Calculated properties

Calculations on the (100) surface of Ni2MnGa (I4/mmm) (7.5 Å slab) with DFT (PBEsol) yield a near-Fermi-level density of states (DOS, window half-width ≈ 0.2 eV) of 0.716 states/eV per atom, a spin polarization ratio near the Fermi energy of -13.37 % and a maximum site-projected spin moment of 3.665 Bohr magnetons.
With DFT (PBEsol), we obtain for a substitutional Br impurity at the Se site in a sheet of NiSe2 (5.56% Br doping) a calculated electronic gap between occupied and empty levels of 0.114 eV.
With hybrid DFT (HSE06), we obtain for Pb6STeSe4 (Cm) an enthalpy of formation of -0.57 eV per atom.
With DFT (r2SCAN), we obtain for the (110) surface of Hf2RuZn (P4/mmm) (6.8 Å slab) a specific surface energy of 1.97 J m⁻².
With DFT (PBEsol), we obtain for a neutral missing Fe atom (next to 8 Co) in Fe5Co4Ni (P4/m) (supercell of 30 atoms) a mean radial displacement of the defect's first coordination shell (positive outward) of -0.038 angstrom and a max. displacement of host atoms of 0.094 angstrom.
With PET-OMAD-S (machine-learned potential), we obtain for Hf2Ga2Al (Fdd2) a cell volume per atom of 17.3 Å³ per atom.
Calculations on a substitutional F impurity at the O site in Sr2CuO2Cl (R-3m) (1-in-8 replacement) with HISS yield a calculated electronic gap between occupied and empty levels of 1.742 eV, a total spin moment per cell of 1 Bohr magnetons and a maximum site-projected spin moment of 0.183 Bohr magnetons.
Calculations on Nb2GaN (P63/mmc) with LDA (VWN) yield a near-Fermi-level density of states (DOS, window half-width ≈ 0.4 eV) of 0.484 states/eV per atom.
Calculations on the (10-10) surface of IrGa2 (P-62m) (12.3 Å slab) with hybrid DFT (HSE06) yield a work function φ of 4.74 eV.
With PET-OMAD-S (machine-learned potential), we obtain for HfTiTe4 (Imma) a cell volume per atom of 27.7 Å³ per atom.
With PBEsol+DMFT, we obtain for the (100) surface of Sc2FeAl4Ge2 (I4/mmm) (4.0 Å film) a largest lasting magnetic moment of any d shell in the paramagnetic regime of 1.656 Bohr magnetons, a largest instantaneous d-shell moment m_inst of 2.118 Bohr magnetons and a ratio of the quasiparticle effective mass to the band mass of 2.279.
With DFT (r2SCAN), we obtain for a neutral missing Rh atom (site 1 of 3) in Y4Rh3Pt (P4/mmm) (32-atom cell, chemical potentials of the pure elements) a defect formation enthalpy ΔH_f of 1.74 eV.